crystal; space group; theory; difference between the lowest direct and fundamental band gaps (E_dir − Eg) in DD-r2SCANH [eV]
Cd3ZnS4; P-43m; DD-r2SCANH with spin-orbit coupling; 0.00